Rh4Co (No. 87), (110) surface plane, t_film = 8.3 Å
functional: DFT (PBEsol)
total magnetic moment per atom: 0.5 μB/atom

MoBiF6 (R-3)
functional: r2SCAN meta-GGA
total magnetic moment per atom: 0.4 μB/atom

TiVO4 (No. 51), (001) surface plane, t_film = 9.4 Å
functional: DFT (PBEsol)
total magnetic moment per atom: 0.2 μB/atom

LiVTiSe4 (No. 8), (010) surface plane, t_film = 3.5 Å
functional: HSE06 hybrid DFT
total magnetic moment per atom: 0.3 μB/atom

RbKMnF6 (No. 216)
functional: r2SCAN meta-GGA
total magnetic moment per atom: 0.3 μB/atom

CoNi2, (001) film, about 12 Å thick ({111} on the underlying cubic axes), with Fe for the outermost Ni
functional: HSE06 hybrid DFT
total magnetic moment per atom: 1.7 μB/atom

Co4Pt4NiRh5 (Pm)
functional: DFT (PBEsol)
total magnetic moment per atom: 0.7 μB/atom

MnPdNiGa (No. 119), (100) surface plane, t_film = 9.5 Å
functional: DFT (PBEsol)
total magnetic moment per atom: 1.0 μB/atom

Mn5PtC2 (No. 71)
functional: DFT (PBEsol)
total magnetic moment per atom: 0.8 μB/atom

NiPdF10 (No. 2)
functional: r2SCAN+D3(BJ)
total magnetic moment per atom: 0.3 μB/atom

BaMgRu2O8 (No. 82)
functional: LAK
total magnetic moment per atom: 0.2 μB/atom

ScCr2Ga4 (No. 139), (101) surface plane, t_film = 11.8 Å
functional: r2SCAN meta-GGA
remark: doubtful: the cells may be in different spin or electronic states, so their differences needn't come from the stated change
total magnetic moment per atom: 0.3 μB/atom